First-principles data

With r2SCAN+rVV10, we obtain for YIn3GaN5 [R3m] a cell volume per atom of 15.1 Å^3/atom.